formula	functional	remark	shortest H–Ti bond length between adsorbate and surface [Å]	shortest Si–Ti bond length between adsorbate and surface [Å]	r_max(C–H), adsorbate-internal bonds [Å]	internal C-Si bond length of the adsorbate [Å]	internal Si-H bond length of the adsorbate [Å]
adsorbed SiHCH3 on Si/Ti-terminated Ti5Si3(0001)	rev-vdW-DF2	the program warned about an electronic state	1.96	2.46	1.13	1.92	1.61